Calculations on Na$_3$AsSe$_4$ (P$\bar{4}$2$_1$c) with PET-MAD-S 1.6+D3(BJ) (machine-learned potential) yield a softest optical mode frequency at q = 0 (negative if unstable) of 24.40 cm^-1.
With EAM (force field), we obtain for MoFeAl (I4mm) a softest optical mode frequency at q = 0 (negative if unstable) of 175.2 cm^-1.
Calculations on Li2Ag2Cl3Br (R3m) with PET-OMat-S (machine-learned potential) yield a softest optical mode frequency at q = 0 (negative if unstable) of -45.18 cm^-1.
Calculations on EuIn2Bi2 (P-3m1) with PET-OMat-S (machine-learned potential) yield a softest optical mode frequency at q = 0 (negative if unstable) of 37.61 cm^-1.
Calculations on Nb$_2$AsP (Imm2) with PET-OMAD-S (machine-learned potential) yield a softest optical mode frequency at q = 0 (negative if unstable) of 149.9 cm^-1.
With PET-MAD-S 1.6 (machine-learned potential), we obtain for AlIn$_2$PSb$_2$ (P3m1) a softest optical mode frequency at q = 0 (negative if unstable) of 31.47 cm^-1.
With PET-OMAD-S (machine-learned potential), we obtain for InCuAg$_2$ (P3m1) a softest optical mode frequency at q = 0 (negative if unstable) of 53.54 cm^-1.
Calculations on Ge5Si3C2 (R3m) with MACE-MPA-0 (machine-learned potential) yield a softest optical mode frequency at q = 0 (negative if unstable) of 40.68 cm^-1.
Calculations on Sc$_2$Y$_2$Si$_3$ (P$\bar{6}$m2) with r²SCAN yield a softest optical mode frequency at q = 0 (negative if unstable) of 44.91 cm^-1.
With SevenNet-l3i5 (machine-learned potential), we obtain for Sn$_2$Co$_2$Th (P4/nmm) a softest optical mode frequency at q = 0 (negative if unstable) of -44.76 cm^-1.
With PBE, we obtain for Fe2Co2PtNi (P4/mmm) a softest optical mode frequency at q = 0 (negative if unstable) of 99.65 cm^-1.
With PET-OMAD-S (machine-learned potential), we obtain for AlSc$_4$N$_5$ (Immm) a softest optical mode frequency at q = 0 (negative if unstable) of 103.5 cm^-1.
Calculations on HfZrN2 (P4/mmm) with PBEsol yield a softest optical mode frequency at q = 0 (negative if unstable) of 177.4 cm^-1.
With PBE, we obtain for EuGdO$_2$ (R3m) a softest optical mode frequency at q = 0 (negative if unstable) of 69.92 cm^-1.
With PET-MAD-S 1.6 (machine-learned potential), we obtain for Sn$_2$CuAu (Pnnm) a softest optical mode frequency at q = 0 (negative if unstable) of 31.38 cm^-1.
Calculations on NiCuSe2S2 (P2/m) with PBEsol yield a softest optical mode frequency at q = 0 (negative if unstable) of 71.18 cm^-1.
With SevenNet-l3i5 (machine-learned potential), we obtain for PdPtGeSi (Pmn2$_1$) a softest optical mode frequency at q = 0 (negative if unstable) of 34.22 cm^-1.
Calculations on Sn2GeSTe2 (P3m1) with PBEsol yield a softest optical mode frequency at q = 0 (negative if unstable) of 55.20 cm^-1.
With PBE, we obtain for Bi$_2$SrBa$_3$ (Immm) a softest optical mode frequency at q = 0 (negative if unstable) of 36.57 cm^-1.
With PBE, we obtain for Sn$_2$NiPtZr$_2$ (R3m) a softest optical mode frequency at q = 0 (negative if unstable) of 95.16 cm^-1.
Calculations on CoMnF$_4$ (Cmmm) with PBEsol (remark: not the ground state) yield a softest optical mode frequency at q = 0 (negative if unstable) of 57.37 cm^-1.
With PBE, we obtain for Ni$_2$GeSi (Pmn2$_1$) a softest optical mode frequency at q = 0 (negative if unstable) of 119.2 cm^-1.
With MACE-MPA-0+D3(BJ) (machine-learned potential), we obtain for MoW$_3$S$_6$Se$_2$ (Cm) a softest optical mode frequency at q = 0 (negative if unstable) of 79.68 cm^-1.
With PBEsol, we obtain for MoB$_4$ (Immm) a softest optical mode frequency at q = 0 (negative if unstable) of 332.9 cm^-1.